Simulation summary

near-interfacial C atom occupying one Si site in a stack of SiO₂ on the polar planes of 4H-SiC, distance 5.8 Å into the 4H-SiC layer from interface 1, 4H-SiC Si-face (0001) / SiO₂, site with 4 bonds to C
functional: DFT (r2SCAN)
remark: one site in one model; one charge is only metastable; the same calculation in HSE06 missed its lab check
Et − Ev (+1/0), 4H-SiC: -0.37 eV